{"formula": "low-density a-InGaZnO4 (ρ = 5.53 g/cm³)", "case": "O atom (neighbours Ga at 1.85 Å (which has 4 O), Zn at 2.00 Å (4 O), In at 2.06 Å (4 O); 2.88 Å from the defect) at interstitial H (charge -1; as H on metal; nearest metals Zn at 1.7 Å, In at 1.9 Å, Ga at 3.1 Å, Ga at 3.4 Å and Zn at 3.4 Å)", "xc": "LAK ΔSCF on r²SCAN geometries", "remark": "not checked against measurements; a learned potential made the glass; usually not the lowest form at this charge; without the cell's charged background, about 0.2 eV higher per unit of positive charge", "core-level O 1s binding-energy shift (relative to its element's mean in the defect-free film) [eV]": -0.49}